Computed values

Ca6HfO8 (Fm-3m), La_Hf center by r²SCAN, against HSE06's band edges => acceptor CTL w.r.t. VBM 1.72 eV, deepest defect transition level, from the nearer of the VBM and CBM 1.72 eV
SrAg4In8 (I4/mmm), (100) face by r²SCAN => ΔE_ads of undissociated H2 at the r²SCAN level -0.10 eV